Simulation summary

Q: What does r2SCAN with spin–orbit coupling + Boltzmann transport with a constant mean free path give for Cu5Sn2S7 (C2) (r2SCAN structure, axes b < c < a) (remark: the same calculation in r2SCAN missed its lab check)?
A: The apparent carrier density from the size of the mean Hall coefficient at 295 K is 0.517 ×10²² cm⁻³ and the Hall mobility at 295 K per nm of mean free path is 3.27 cm²/(V s).

Task: estimate the HSE06 + Boltzmann transport with a constant mean free path result for Li$_{2}$MgTl (Fm$\bar{3}$m, cubic) (r2SCAN lattice parameters and atomic positions) (remark: the same calculation in r2SCAN missed its lab check).
Answer: apparent carrier density from the size of the mean Hall coefficient at 295 K 7.58 ×10²² cm⁻³ and Hall mobility at 295 K per nm of mean free path 0.720 cm²/(V s)

Q: What does PBEsol + Boltzmann transport with a constant mean free path give for Li4Ba3Sn8 (C2/m) (r2SCAN structure, axes b < c < a) (remark: the same calculation in r2SCAN missed its lab check; so anisotropic that a polycrystal's value can lie far from the mean)?
A: The apparent carrier density from the size of the mean Hall coefficient at 295 K is 0.293 ×10²² cm⁻³ and the Hall mobility at 295 K per nm of mean free path is 3.09 cm²/(V s).

Q: What does HSE06 + Boltzmann transport with a constant mean free path give for NbRh$_{3}$ (P6$_{3}$/mmc, hexagonal) (r2SCAN lattice parameters and atomic positions) (remark: the same calculation in r2SCAN missed its lab check; may not be converged)?
A: The apparent carrier density from the size of the mean Hall coefficient at 295 K is 3.57 ×10²² cm⁻³ and the Hall mobility at 295 K per nm of mean free path is 1.84 cm²/(V s).

Q: What does LAK + Boltzmann transport with a constant mean free path give for Ti$_{5}$Ge$_{3}$ (P6$_{3}$/mcm, hexagonal) (r2SCAN lattice parameters and atomic positions) (remark: the same calculation in r2SCAN missed its lab check)?
A: The apparent carrier density from the size of the mean Hall coefficient at 295 K is 9.50 ×10²² cm⁻³ and the Hall mobility at 295 K per nm of mean free path is 0.277 cm²/(V s).

Task: estimate the LAK + Boltzmann transport with a constant mean free path result for ZrNi2 (Fd-3m) (r2SCAN structure) (remark: the same calculation in r2SCAN missed its lab check; the lattice has imaginary phonons at 295 K in one or more functionals; the mean Hall coefficient's sign depends on the scattering that is assumed).
Answer: apparent carrier density from the size of the mean Hall coefficient at 295 K 8.31 ×10²² cm⁻³ and Hall mobility at 295 K per nm of mean free path 0.614 cm²/(V s)

Task: estimate the PBEsol + Boltzmann transport with a constant mean free path result for Hf$_{3}$Ir$_{5}$B$_{2}$ (P4/mbm, tetragonal) (r2SCAN lattice parameters and atomic positions) (remark: the same calculation in r2SCAN missed its lab check; so anisotropic that a polycrystal's value can lie far from the mean; numerically unsure, as it hardly conducts in one direction).
Answer: apparent carrier density from the size of the mean Hall coefficient at 295 K 0.170 ×10²² cm⁻³

Task: estimate the LAK + Boltzmann transport with a constant mean free path result for KBi$_{2}$ (Fd$\bar{3}$m, cubic) (r2SCAN lattice parameters and atomic positions) (remark: the same calculation in r2SCAN missed its lab check; without dispersion, so weakly bound layers or chains may lie too far apart).
Answer: apparent carrier density from the size of the mean Hall coefficient at 295 K 10.4 ×10²² cm⁻³ and Hall mobility at 295 K per nm of mean free path 0.421 cm²/(V s)

Task: estimate the LAK + Boltzmann transport with a constant mean free path result for HfOsSi (Ima2, orthorhombic) (r²SCAN meta-GGA geometry, axes labelled b, a, c from longest to shortest) (remark: the same calculation in r2SCAN missed its lab check; so anisotropic that a polycrystal's value can lie far from the mean).
Answer: apparent carrier density from the size of the mean Hall coefficient at 295 K 1.20 ×10²² cm⁻³ and Hall mobility at 295 K per nm of mean free path 1.52 cm²/(V s)

Task: estimate the LAK + Boltzmann transport with a constant mean free path result for D0a NbNi$_{3}$ (relaxed using the r2SCAN functional, a the shortest axis and b the longest) (remark: the same calculation in r2SCAN missed its lab check; so anisotropic that a polycrystal's value can lie far from the mean).
Answer: apparent carrier density from the size of the mean Hall coefficient at 295 K 3.33 ×10²² cm⁻³ and Hall mobility at 295 K per nm of mean free path 1.37 cm²/(V s)

Task: estimate the r2SCAN + Boltzmann transport with a constant mean free path result for SrPd$_{2}$As$_{2}$ (I4/mmm, tetragonal) (r2SCAN lattice parameters and atomic positions) (remark: this method missed its lab check; the bands' parts of the mean Hall coefficient nearly cancel, so unequal scattering could change even its sign).
Answer: apparent carrier density from the size of the mean Hall coefficient at 295 K 18.7 ×10²² cm⁻³ and Hall mobility at 295 K per nm of mean free path 0.225 cm²/(V s)

Task: estimate the LAK + Boltzmann transport with a constant mean free path result for BaCu (P6$_{3}$/mmc, hexagonal) (r2SCAN lattice parameters and atomic positions) (remark: the same calculation in r2SCAN missed its lab check; without dispersion, so weakly bound layers or chains may lie too far apart).
Answer: apparent carrier density from the size of the mean Hall coefficient at 295 K 0.828 ×10²² cm⁻³ and Hall mobility at 295 K per nm of mean free path 2.35 cm²/(V s)

Q: What does PBEsol + Boltzmann transport with a constant mean free path give for MoSi2-type Ti$_{2}$Pd (r2SCAN lattice parameters and atomic positions) (remark: the same calculation in r2SCAN missed its lab check)?
A: The apparent carrier density from the size of the mean Hall coefficient at 295 K is 30.4 ×10²² cm⁻³ and the Hall mobility at 295 K per nm of mean free path is 0.184 cm²/(V s).

Task: estimate the HSE06 + Boltzmann transport with a constant mean free path result for BiRe$_{2}$O$_{6}$ (C2/c, monoclinic) (r2SCAN-optimized geometry with lattice parameters b < c < a) (remark: the same calculation in r2SCAN missed its lab check; so anisotropic that a polycrystal's value can lie far from the mean).
Answer: apparent carrier density from the size of the mean Hall coefficient at 295 K 0.674 ×10²² cm⁻³ and Hall mobility at 295 K per nm of mean free path 3.00 cm²/(V s)

Q: What does r2SCAN + Boltzmann transport with a constant mean free path give for L12 NbRu3 (Pm-3m) (r2SCAN structure) (remark: this method missed its lab check)?
A: The apparent carrier density from the size of the mean Hall coefficient at 295 K is 7.98 ×10²² cm⁻³ and the Hall mobility at 295 K per nm of mean free path is 1.61 cm²/(V s).

Task: estimate the LAK + Boltzmann transport with a constant mean free path result for WAs2 (C2/m) (r2SCAN structure, axes b < c < a) (remark: the same calculation in r2SCAN missed its lab check; so anisotropic that a polycrystal's value can lie far from the mean).
Answer: apparent carrier density from the size of the mean Hall coefficient at 295 K 4.84 ×10²² cm⁻³ and Hall mobility at 295 K per nm of mean free path 0.513 cm²/(V s)